DFT results

r²SCAN gives oxygen interstitial impurity at the Σ75 asymmetric boundary in bcc molybdenum ((3 -4 0)/(2 -11 10), 52.2° misorientation) (number 42 of 142 candidate sites, most stable first, ranked by a machine-learned force field, solute areal density 0.67 nm⁻²) a minimum O-Mo internuclear distance of 2.05 Å, a QTAIM (Bader) atomic charge of the O solute of -1.27 e and an atomic volume of the O solute (Voronoi) of 10.9 Å^3.
r²SCAN predicts that H diffusion along the Σ9 (221)[1-10] symmetric tilt grain boundary in fcc Rh (remark: this method missed its lab check) has an energy of the segregated solute minus that at its most stable site in bulk Rh of -0.34 eV.
rev-vdW-DF2 on r2SCAN+rVV10 geometries gives one Sr atom on freestanding graphene containing a 55-77 Stone-Wales defect (remark: the same calculation in r2SCAN+rVV10 missed its lab check) an E_ads at the most favorable site, referenced to the isolated atom, positive for binding of 1.98 eV, an energy of the transition state for crossing the sheet, with the free atom as zero of 8.01 eV, an energy of the most strongly bound site measured from the adatom state on the pristine sheet of -1.05 eV and an energy difference between the penetration transition state and an adatom on the pristine sheet, positive if the transition state is higher of 8.95 eV.
CCSD(T)//ωB97X-D3(BJ) predicts that the gas-phase ion-pair formation e⁻ + SiH2(py) → SiH2⁻ + pyridine⁺ + e⁻ (py: pyridine) (remark: not checked against measurements) has a 0 K thermochemical limit for the reaction of 9.40 eV.
LAK on r2SCAN geometries gives a Ga atom (neighbours O at 1.92, 1.94, 1.94 and 2.03 Å; nearest metal Zn at 2.80 Å; 1.77 Å from the defect) with the most spin in its sphere at an O vacancy (charge +1; the missing O was bonded to 1 In, 1 Ga and 2 Zn; nearest metals Ga at 1.8 Å, Zn at 2.2 Å, In at 2.5 Å, Zn at 2.6 Å and Zn at 3.2 Å) in amorphous InGaZnO_x (In/Ga/Zn molar ratio 1/1/4) (remark: a learned potential made the glass; this form is never the stable one in HSE06) a local s spin magnetization inside the PAW sphere of 0.087 electrons, a spin-up minus spin-down p occupancy of the atom's PAW sphere of 0.075 electrons and a d spin density integrated over the atom's PAW sphere of 0.013 electrons.
ωB97M-V//ωB97X-D3(BJ) predicts that gaseous RuCl2(OH) (name: dichloro(hydroxo)ruthenium) (remark: a ground state's spin is unsure) has an electronic energy of the doublet relative to the quartet of 0.11 eV.
transition-state theory on rev-vdW-DF2//r2SCAN+rVV10 predicts that the reaction O-H* + Si(OEt)4 → O-Si(OEt)3* + EtOH (first ligand exchange) on monoclinic HfO2(-111) ALD starting surface with 2.3 terminal hydroxyls and 2.3 bridging hydroxyls (OH) per nm² (1.31 nm² surface cell) (remark: r2SCAN+rVV10 missed its lab check on barriers; the products lie above the transition state) has a log10[k(100 °C)/s⁻¹], starting from the adsorbed state of 6.5, a log10[k(200 °C)/s⁻¹], starting from the adsorbed state of 7.8, a log10[k(300 °C)/s⁻¹], starting from the adsorbed state of 8.7 and a log10[k(400 °C)/s⁻¹], starting from the adsorbed state of 9.3.
ωB97X-D3(BJ) gives gaseous HfCl4(OH2) (name: aquatetrachlorohafnium) a shortest central atom–ligand distance d(Hf–Cl) of 2.328 Å, a maximum centre-to-ligand Hf–Cl distance of 2.363 Å, a Hf-O internuclear distance of 2.352 Å, a Cl-Hf-Cl bond angle (min.) of 98 °, a largest chlorine–hafnium–chlorine bond angle of 123 ° and a θ_min(Cl–Hf–O) of 78 °.
r²SCAN predicts that ZrO2:Ge (Pca2₁, Ge on 6.25% of cation sites) ((001) thin film, in-plane biaxial strain -3%, one Zr30Ge2O64 quasirandom supercell, homogeneous ferroelectric switching along the Pbcm path in which O²⁻ penetrates the cation planes) (remark: not checked against measurements) has an activation barrier for ferroelectric switching of 113.2 meV per formula unit, an energy offset of the reversed-polarization state from the starting state, without dopant migration of 0.3 meV per formula unit and a spontaneous polarization P_s (half the switched charge along c) of 73.6 μC/cm2.
r²SCAN predicts that a free-standing 3.03 nm thick (110) film of Al3Sc [Pm-3m] (21 atomic layers, both faces Al-terminated) has a g(E_F), electronic density of states per atom at the Fermi level of 0.350 states/(eV atom).
r2SCAN+rVV10 gives the reaction Si-O + HBr → Si-Br + H-O of one molecule with one Si-O bond in organosilicate glass (SiCOH) with one methyl group to each Si (modelled as Si22C22O33H66) (at one 1.63 Å bond picked as typical, with the attacked Si bonded to 3 O and 1 C, and the leaving O to 2 Si at an angle of 133° to the bond) (remark: the glass is a bond-switching model) a ZPE(pre-reaction complex) − ZPE(free molecule) − ZPE(empty glass) of 0.04 eV and a ΔZPE of reaction (vs. free molecule + bare glass) of 0.13 eV.
RPBE ΔSCF on r2SCAN+rVV10 geometries predicts that a C atom (bonded to 3 F and C; C-F 1.32 to 1.35 Å, C-C 1.54 Å) of gaseous hexafluoroacetylacetone (enol) (Hhfac) (single molecule in vacuum) has a C 1s BE (vs. E_vac, one-point calibration to experiment) of 298.33 eV and a C 1s XPS peak shift in binding energy, referenced to C with 4 bonded H neighbours in CH4 vapour of 7.49 eV.